First-principles data

[HSE] AuGeSb2Se5 [P2/m]: computed E_gap = 0.49 eV
[r²SCAN] GaSbO3 [Pc, No. 7]: computed E_gap = 2.65 eV